Experiment gives undoped GaP (zincblende, F-43m) a band gap of 2.2 eV (300 K). When a neutral P interstitial in GaP (C2/m) (under -1% of biaxial strain in the (11-20) plane, 36-atom cell) is calculated with HSE, the calculated widest gap near the Fermi level is 0.371 eV and the calculated gap between filled and empty levels is 0.000 eV.
When an ordered In<sub>0.5</sub>Al<sub>0.5</sub>N(11-20) slab (P3m1) (9.9 Å film) is calculated with HSE06@PBE, the electron affinity is 4.00 eV.
We ran DFT-LDA on a Cd<sub>3</sub>Zn<sub>3</sub>TeS<sub>2</sub>Se<sub>3</sub>(10-10) slab (P31m) (6.3 Å film) and found that its ionization energy is 5.92 eV.
When ordered W<sub>0.5</sub>Mo<sub>0.5</sub>S<sub>1.5</sub>Te<sub>0.5</sub> (P3m1) is calculated with r2SCAN+D3(BJ), the lattice constant a is 3.252 Å and the lattice constant c is 12.82 Å.